| Compound | Symmetry | Functional | r²SCAN energy gap with spin-orbit interaction [eV] | measured |
|---|---|---|---|---|
| rhombohedral ordered Rb₀.₅Na₀.₅CaCl₃ | No. 146 | r2SCAN with spin–orbit coupling | 6.04 | - |
| monoclinic SrHAsO₄ | No. 13 | r2SCAN with spin–orbit coupling | 4.44 | - |
| tetragonal ordered Hg₀.₅Zn₀.₅Te | No. 115 | r2SCAN with spin–orbit coupling | 0.29 | - |
| zinc blende cadmium telluride | - | r2SCAN with spin–orbit coupling | 0.96 | band gap = 1.56 eV (zincblende, 300 K) |